Simulation summary

gaseous CI⁻, triplet, anion of: iodomethylidyne radical by ωB97X-D3(BJ) => C-I distance 2.234 Å
pre-reactive complex for HfI4 + Si(OCH3)(OSiH3)3 → Hf(OSi(OSiH3)3)I3 + CH3I (gas phase), singlet; second reactant: a molecular model of a methoxy group; surface modeled: silica by ωB97X-D3(BJ) => C-I distance (bond that the reaction forms) 3.77 Å, C-I Mayer bond order (bond that the reaction forms) 0.00
transition state of the gas-phase oxidative addition Ir(acac)(CO)2 + CH3CH2I → Ir(C2H5)(acac)I(CO)2, singlet path; acac: acetylacetonate by ωB97X-D3(BJ) => C-I distance (breaking bond) 2.55 Å, C-I Mayer bond order (breaking bond) 0.64, Ir-C distance (forming bond) 2.67 Å, Ir-C Mayer bond order (forming bond) 0.32, Ir-I distance (forming bond) 2.72 Å, Ir-I Mayer bond order (forming bond) 0.52
gaseous CI3 by PBE0-D3(BJ) => C-I distance (centre to ligand) 2.058 Å, intrinsic atomic orbital charge on the central C -0.61 e, Bader charge on the central C -0.67 e